Simulation summary

optB86b-vdW run on bilayer of PtSSe (Se-Pt-S from the bottom) on PtSSe (S-Pt-Se from the bottom) sliding from AbC AcB to AbC BaC stacking, site order: bottom to top, uppercase = anion (remark: not checked against measurements; sensitive to the choice of valence shells) finished: energy of a shear domain wall (Frenkel-Kontorova model) = 0.864 eV/nm, energy of a tensile domain wall (Frenkel-Kontorova model) = 1.434 eV/nm, width of a tensile domain wall (Frenkel-Kontorova model) = 4.95 nm
rev-vdW-DF2 run on a parallel bilayer of GaSe sliding from AbbA BccB to AbbA CaaC stacking, at -2% biaxial strain, sites lettered from the bottom, anions in capitals (remark: not checked against measurements; sensitive to the choice of valence shells) finished: energy of a shear domain wall (Frenkel-Kontorova model) = 0.654 eV/nm, energy of a tensile domain wall (Frenkel-Kontorova model) = 1.073 eV/nm, width of a tensile domain wall (Frenkel-Kontorova model) = 7.46 nm